Simulation summary

When the etch step (*Ge)(*GeH)2GeH + Cl2(g) → (*Ge)(*GeH)GeHCl + *GeHCl (Cl2 breaking the Ge-Ge chain bond) on Ge(110) with a monolayer of H (one on each outermost Ge atom) (supercell cross-section 1.36 nm²) is calculated with r2SCAN+rVV10, the dipole moment change Δμ_z per cell (z pointing out of the surface, after minus before the step, any volatile product removed) is -0.29 e Å.